Simulation summary

PbCu₂P₂Cl₂ [#42]
functional: LDA
calculated band-gap energy: 0.00 eV

beta-trilithium nitride
functional: GLLB-SC
calculated smallest valence-to-conduction band gap at the same k-point: 4.371 eV